Calculated properties

| Formula | Case | Theory | Remark | F 1s core-level binding energy (CLBE, from the surface's pre-adsorption vacuum level, aligned to one measured peak) [eV] |
|---|---|---|---|---|
| fluorinated monoclinic HfO₂(001) surface with 7.6 bridging F atoms per nm² | F atom (bonded to Cl; F-Cl 1.66 Å) of intact adsorbed ClF3, surface coverage 0.95 nm⁻² | r²SCAN ΔSCF on r²SCAN+rVV10 geometries | its lab check passed, but had no case like this; one of several forms of this termination; the surface is metastable, as it has a lower form; at best metastable, as a reacted form is lower; less sure, as electrons probably drifted into a level that the hole pulls down | 692.81 |
| clean wurtzite ZnO(10-10) | F atom (bonded to Mo, and to Zn of the surface; one of 3 alike) of intact adsorbed MoF6, surface coverage 0.75 nm⁻² | r²SCAN ΔSCF on r²SCAN+rVV10 geometries | its lab check passed, but had no case like this; at best metastable, as a reacted form is lower; a bond of the surface opens | 689.76 |
| amorphous SiO₂ with a surface OH density of 4.1 nm⁻² | F atom (in a molecule with no bond to the surface; bonded to Si; accepting an H bond from O) of intact adsorbed SiMe3F, surface coverage 0.69 nm⁻² | HSE06 ΔSCF on r²SCAN+rVV10 geometries | its lab check passed, but had no case like this; one small patch, and a learned potential made the glass; the surface is metastable, as it has a lower form | 691.60 |
| amorphous Al2O3 with 7.2 OH per nm² | F atom (in F5W; bonded to W; accepting 2 H bonds from O; one of 4 alike) of the adsorbed product of the step O-H* + WF6 → O-WF5* + HF, coverage 0.90 per nm² | r²SCAN ΔSCF on r²SCAN+rVV10 geometries | its lab check passed, but had no case like this; one small patch, and a learned potential made the glass; the surface is metastable, as it has a lower form; the product may have lower forms | 690.97 |
| F-covered AlN(0001) (3 F per 4 topmost Al) | surface F atom (bonded to Al; 0.1 Å below the adsorbate-free surface's top heavy atom; F-Al 1.67 Å; one of 3 alike) beside intact adsorbed SiMe3Cl, surface coverage 1.00 nm⁻² | PBEsol ΔSCF on r²SCAN+rVV10 geometries | its lab check passed, but had no case like this; the slab has an unscreened polarization field; the slab's own field lowers the top's lines by roughly 0.55 eV against the substrate's; at best metastable, as a reacted form is lower; a bond of the surface opens | 690.45 |